DFT results

Formula & System & Theory & Remark & Ground-state spin multiplicity \\
\hline
gaseous Mo(NH2)3Cl2 & - & ωB97M-V//ωB97X-D3(BJ) & - & 2 \\
gaseous Fe(CO)3(thf)⁺ & cation of: tricarbonyl(tetrahydrofuran)iron & ωB97M-V//ωB97X-D3(BJ) & a ground state's spin is unsure & 4 \\